{"formula": "amorphous gallium-zinc oxide (5:1 Ga:Zn)", "case": "Ga atom (bonded to 6 O; 3.69 Å from the defect) at interstitial H (charge -1; as a hydroxyl; nearest metals Ga at 2.4 Å, Ga at 2.5 Å, Ga at 2.6 Å, Ga at 3.1 Å and Ga at 3.2 Å)", "xc": "LAK on r²SCAN geometries", "remark": "such values missed their lab check; a learned potential made the glass; metals trap two of the electrons; includes a lasting rearrangement of the glass", "⁷¹Ga C_Q [MHz]": 20.0}
{"formula": "bixbyite In2O3", "case": "P interstitial, charge +5, no free-carrier scattering", "xc": "HSE06 (partly with r²SCAN force constants) + T-matrix and Boltzmann transport", "remark": "the same calculation in r2SCAN missed its lab check on dopants that give free carriers; the defect's scattering is probably a little low; rough, as it's largely extrapolated to long waves; rough, as an atom is too loosely held to be harmonic", "κ_lat(300 K) at a defect concentration of 1×10²¹ cm⁻³ [W/mK]": 2.20}
{"formula": "hydroxylated monoclinic HfO2(-111) surface (2.3 terminal OH/nm², 2.3 bridging OH/nm²)", "case": "Ir atom (in C10H14IrO4; bonded to 4 O, and to 2 O of the surface) of the adsorbed product of the step O-H* + Ir(acac)3 → O-Ir(acac)2* + Hacac, coverage 0.76 per nm²", "xc": "r²SCAN ΔSCF on r²SCAN+rVV10 geometries", "remark": "its lab check passed, but had no case like this; its calibration, in a metal, may not carry over; the product may have lower forms; less sure for a transition metal in a compound", "Ir 4f7/2 BE (vs. E_vac of the adsorbate-free surface, one-point calibration to experiment) [eV]": 67.45}
{"formula": "polar orthorhombic (Pca21) HfO2 with Si on 6.25% of the cation sites and Sn on 6.25% of the cation sites", "case": "stress-free, one quasi-random Hf28Si2Sn2O64 cell, uniform polarization reversal through the tetragonal structure", "xc": "HSE06 on r²SCAN+rVV10 geometries", "remark": "not checked against measurements; the polar phase is strongly distorted; the path passes a structure below both polar states; the tetragonal structure is distorted", "ΔEsw (switching barrier) [meV per formula unit]": 23.2}
{"formula": "Mo", "sg": "Im-3m", "case": "pair of substitutional Ti and S atoms on the Mo sublattice, 108-site supercell, 4.30 Å apart, on lattice sites 4.46 Å apart, sharing 2 host neighbours", "xc": "r2SCAN", "excess relaxation volume of the pair over the two separated defects combined [Å³]": 0.1, "largest shift in position of any host atom [Å]": 0.04, "Ti Bader charge [e]": 1.22, "d_min(Ti-Mo) [Å]": 2.74, "displacement of Ti from the ideal lattice site [Å]": 0.01, "S Bader charge [e]": -1.04}
{"formula": "reaction AlH3(N(CH3)3)* → AlH3* + N(CH3)3* on Al-terminated Al3Ti(110) precovered with 6.4 I per nm²", "case": "1.4 nm² cell", "xc": "RPBE//rev-vdW-DF2", "remark": "an adsorbed state may be short-lived; the layer has a lower arrangement that the search missed; only an estimate, as no saddle converged; the reactant is unbound in this method, so this means little", "barrier height from the adsorbed reactant to the transition state [eV]": 0.44}
{"formula": "zinc-blende GaP", "sg": "F-43m", "case": "pair made of a vacant Ga site and Te substituting for P, in its lowest form at each charge", "xc": "HSE06", "remark": "not checked against measurements", "minimum eigenvalue of the elastic dipole tensor P(q = -2), electron chemical potential at the VBM (positive for a defect that expands the host) [eV]": -2.9, "intermediate principal value of the elastic dipole tensor (positive = expansive) for charge state -2, Fermi level at the VBM [eV]": 0.4, "most positive principal value of the elastic dipole tensor for charge state -2, Fermi level pinned at the VBM (positive for an expansive defect) [eV]": 0.4}
{"formula": "amorphous indium gallium zinc oxide with an atomic ratio of In:Ga:Zn = 4:1:1", "case": "In atom (bonded to 6 O; 3.90 Å from the defect) at an O vacancy (charge 0; the missing O was bonded to 2 In and 1 Ga; nearest metals In at 1.3 Å, In at 1.9 Å, Ga at 2.6 Å, Zn at 3.1 Å and In at 3.9 Å)", "xc": "LAK on r²SCAN geometries", "remark": "such values missed their lab check, which had only other elements; a learned potential made the glass", "C_Q(¹¹⁵In) [MHz]": 198}
{"formula": "amorphous indium gallium zinc oxide with an atomic ratio of In:Ga:Zn = 1:4:1", "case": "In atom (with a share of the trapped electrons; neighbours O at 2.16, 2.16 and 2.17 Å; nearest metal Zn at 2.63 Å; 4.05 Å from the defect) at an O vacancy holding one H (charge -1; as H on metal; the missing O was bonded to 1 In, 1 Ga and 1 Zn; nearest metals Ga at 1.7 Å, In at 2.0 Å, Zn at 2.2 Å, Ga at 3.2 Å and Ga at 3.7 Å)", "xc": "LAK ΔSCF on r²SCAN geometries", "remark": "not checked against measurements; a learned potential made the glass; metals trap two of the electrons, and in HSE06 such forms are almost never as stable as charge +1; without the cell's charged background, about 0.2 eV higher per unit of positive charge", "ΔBE(In 3d) relative to the In mean in the defect-free film [eV]": -0.75}
{"formula": "diamond cubic Si", "sg": "Fd-3m", "case": "Au on Si's site next to Se on Si's site, charge +1, spin 1, about C3v symmetry, nucleus: Si with 3 Si at 2.33 to 2.34 Å and 1 Au at 2.40 Å, 2.4 Å from the atom with the most spin, mean of 3 alike", "xc": "PBEsol on HSE06 geometries", "remark": "the ground state is unsure", "spin-up minus spin-down electron count in the atom's Voronoi cell [electrons]": 0.211}
{"formula": "amorphous indium gallium zinc oxide with an atomic ratio of In:Ga:Zn = 2:1:2", "case": "Ga atom (bonded to 4 O; 2.98 Å from the defect) at two interstitial H from a split H2 (charge 0; as one H on metal and a hydroxyl; the metals nearest to either H are In at 1.9 Å, Zn at 2.4 Å, Zn at 2.4 Å, Zn at 2.5 Å and Zn at 2.5 Å)", "xc": "HSE06 on r²SCAN geometries", "remark": "such values missed their lab check; a learned potential made the glass", "⁷¹Ga C_Q [MHz]": 21.8}
{"formula": "HfZrO4", "sg": "Pc", "case": "N on O's site next to W on Hf's site, an ordered alloy, in its lowest form at each charge", "xc": "r2SCAN", "remark": "its two charges lie on unlike sites or axes; not checked against measurements", "(-/0) defect level above the top of the valence band [eV]": 3.38, "pressure coefficient of the (0/-1) charge transition level with respect to the valence band edge [meV/GPa]": -9, "d[EC − ε(0/-1)]/dP [meV/GPa]": 22}
{"formula": "the reaction Rh(cod)(Cp)* → Rh(Cp)* + cod* on Rh(111) precovered with 1.3 (Cp) per nm²", "case": "1.57 nm² cell, cod: 1,5-cyclooctadiene", "xc": "harmonic transition-state theory on rev-vdW-DF2", "remark": "this method missed its lab check on clean surfaces' barriers; DFT didn't follow the whole path; may be too fast, as any rise to the separated fragments isn't counted", "200 °C forward rate constant, log10(k/s⁻¹)": -2.9, "300 °C forward rate constant, log10(k/s⁻¹)": 0.0, "400 °C forward rate constant, log10(k/s⁻¹)": 2.1, "log10 of the reactive uptake coefficient at 300 °C, excluding site blocking by the layer": -7.4}
{"formula": "Al(CH3)3 adsorbate on the RhAl(110) slab with mixed Al–Rh termination and a pre-existing Cl adlayer of 5.9 atoms/nm²", "case": "1.01 nm² cell", "xc": "RPBE//rev-vdW-DF2", "remark": "the same calculation in rev-vdW-DF2 missed its lab check on clean surfaces; the layer rearranges into a higher form than its reference, and a lower one may exist", "adsorption energy E_ads (negative = bound) [eV]": 0.85, "change in E_ads with respect to the pristine surface (positive = less strongly bound) [eV]": 1.27}
{"formula": "bare (10-10) surface of GaN", "case": "ordered monolayer of the amine C6H7N (R-NH2 → RNH2*, R = phenyl), 4.06 molecules per nm², 2 per cell", "xc": "optB88-vdW on rev-vdW-DF2 geometries", "remark": "this kind of calculation missed its lab check; such changes were mostly too negative; protons moved, so the layer isn't quite the equation's product", "work function shift ΔΦ on coating (vacuum-level step, excluding band bending) [eV]": -0.76}
{"formula": "rearranged form of fluorinated β-Ga2O3(010), with terminal F and bridging F", "case": "recoil ejection of O from the surface, kick along the outward normal to the O atom, which has 3 O-Ga bonds to the surface and lies 1.75 Å below the highest atom, 1.37 nm² cell at 0 K", "xc": "RPBE on r²SCAN geometries", "remark": "not checked against measurements", "frozen-geometry removal energy E_rem of neutral O [eV]": 7.02}
{"formula": "Sc single atom + V_S(top) in free-standing 1T-PtS2 monolayer", "xc": "HSE06+rVV10 on r²SCAN+rVV10 geometries", "remark": "the same calculation in r2SCAN+rVV10 missed its lab check", "transition-state energy relative to the isolated atom, for passage through the sheet [eV]": -4.04, "energy change from an adatom on the pristine sheet to the transition state for crossing the sheet [eV]": 0.38}
{"formula": "first activated complex in the rupture of the Si–N bond of Si(NH2)3–NH2 (a cluster mimicking silicon nitride) by HF2⁻ in aqueous medium", "case": "1 further explicit water, etchant at 1 mol/L, associative path; at this point: Si-F forms", "xc": "B3LYP-D4/C-PCM", "r(Si–N_leaving) [Å]": 1.849, "imaginary-mode frequency νi (magnitude) [1/cm]": 157, "d(Si–F) of the forming bond [Å]": 2.409, "angle between the forming bond and the leaving-group bond [deg]": 74}
{"formula": "amorphous indium gallium zinc oxide with an atomic ratio of In:Ga:Zn = 1:3:2", "case": "O atom (neighbours Ga at 1.93 Å (which has 5 O), In at 2.11 Å (5 O), Ga at 2.15 Å (5 O); 2.47 Å from the defect) at an O vacancy with one H 4.2 Å away (charge 0; as H on metal; the missing O was bonded to 2 In and 1 Ga; the metals nearest to the vacant site are Ga at 1.9 Å, Zn at 1.9 Å, Zn at 2.3 Å, In at 3.1 Å and Ga at 3.8 Å)", "xc": "r2SCAN", "remark": "not checked against measurements; a learned potential made the glass; this form is never the stable one in HSE06", "Fermi contact coupling A_iso of ¹⁷O [MHz]": -26.3, "smallest-magnitude ¹⁷O A-tensor principal component [MHz]": -20.3, "intermediate-magnitude ¹⁷O A-tensor principal component [MHz]": -20.6, "largest-magnitude principal value of the ¹⁷O hyperfine tensor [MHz]": -37.8}
{"formula": "gaseous MoS2", "case": "name: molybdenum disulfide", "xc": "G0W0@ωB97X-D3(BJ)//ωB97X-D3(BJ)", "remark": "not checked against measurements", "ionization energy of occupied level 13, counted from the highest, degenerate levels grouped [eV]": 20.2, "ionization energy of occupied level 14, counted from the highest, degenerate levels grouped [eV]": 20.5}
{"formula": "[Au(SO4)(OH)]²⁻ in aqueous solution", "case": "linear, singlet, ligand bound by 1 sulfuryl O; ligand, in any protonation state: sulfate", "xc": "B3LYP-D4/C-PCM with no outer waters", "highest normal-mode frequency (harmonic) [1/cm]": 3783}
{"formula": "O2/α-cristobalite SiO2(101) with 4.9 Si–H nm⁻²", "case": "coverage 0.61 per nm², intact", "xc": "r²SCAN+rVV10 in VASP", "remark": "not checked against measurements; at best metastable, as a reacted form is lower in r2SCAN+rVV10", "adsorption energy (negative if bound) [eV]": -0.14}
{"formula": "reaction Co(tmeda)Cl2* → Co(tmeda)Cl* + Cl* on Si-terminated CoSi2(111) precovered with 5.4 CH3 per nm²", "case": "1.49 nm² cell, tmeda: tetramethylethylenediamine", "xc": "RPBE//rev-vdW-DF2", "remark": "the surface itself rearranges; the barrier may be too low, as DFT didn't follow the whole path; the top lies below the separated reactants or products", "barrier height from the adsorbed reactant to the transition state [eV]": -0.10}
{"formula": "monoclinic ZrO2", "sg": "P21/c", "case": "pair made of Nb substituting for Zr and F substituting for O, charge 0, spin 1, on the O site with 3 Zr at a mean 2.09 Å, about C1 symmetry, nucleus: Zr with 7 O at 2.06 to 2.27 Å, 3.38 Å from the atom with the most spin", "xc": "r²SCAN on HSE06 geometries", "remark": "not checked against measurements", "quadrupole interaction constant eQV_zz/h for zirconium-91 [MHz]": -22.8}